Computed values

Mo3SSe4Te in Cm, I substituting for Se (site 1 of 4), 1 in 12 by DFT (LDA) => calculated largest energy gap near the Fermi level 0.674 eV, calculated gap between the highest occupied and lowest unoccupied levels 0.000 eV
polar orthorhombic ZrO2, substitutional N impurity at the O site (3-fold site), 6.25% N substitution by HSE06@PBE (remark: doubtful) => calculated largest energy gap near the Fermi level 2.619 eV; vs expt.: undoped ZrO2 (phase not stated): band gap 5.68 eV